Computed values

Compound, Space group, Method, Remark, Energy of formation [eV/atom]
Ca3Cd2Ge4, #12, HSE06, doubtful: it includes the strain energy of another functional's geometry, -0.45